Calculated properties

Hg2Se4TeZn3 (Imm2, orthorhombic) by AK13 → mean electron effective mass 0.13 electron masses
AlIn5P5Sb (Pmm2, orthorhombic) by DFT-r2SCAN → mean electron effective mass 0.08 electron masses
Na2SiTe4Zn (I-4, tetragonal), under 2 GPa by DFT-r2SCAN → mean electron effective mass 1.03 electron masses
CsCl-type SrSe (Pm-3m) by MS-B86bl → mean electron effective mass 0.42 electron masses
AlGaP2Se4Te4 (P1, triclinic), uniaxial strain ε = -0.5% along [100] by TASK → mean electron effective mass 0.69 electron masses
GeO6Si2 (C222, orthorhombic), (001) biaxial strain, ε = -1.6% by DFT-r2SCAN → mean electron effective mass 0.54 electron masses
C38H40Cl6N6O2S2 (P-1, triclinic), under 0.5 GPa by HSE06+D3(BJ) (remark: doubtful) → mean electron effective mass 1.04 electron masses
C42F28 (P-1) by r2SCAN+rVV10 (remark: doubtful) → mean electron effective mass 8.44 electron masses